Calculated properties

| crystal | symmetry | system | functional | remark | result | experiment |
|---|---|---|---|---|---|---|
| ZrAu2 | I4/mmm | (100) surface, 5.3 Å film | r²SCAN+SOC | - | surface energy γ 1.89 J m-2 | - |
| NiAs-type baria | - | (10-10) surface plane, 6.5 Å film | HSE06 | - | electron affinity (EA) 0.68 eV | BaO (Fm-3m): electron affinity 1.3 eV |
| hexagonal Hf3Rh2Al3 | #189 | neutral antisite Rh on the Hf sublattice, 24-atom cell, from the pure elements | LDA | doubtful: it includes the strain energy of another functional's geometry | defect formation enthalpy ΔHf 1.00 eV | - |
| Mg2AuAg | Fm-3m | (110) surface, 18.5 Å film | GGA-PBEsol | - | surface energy γ 0.99 J m-2 | - |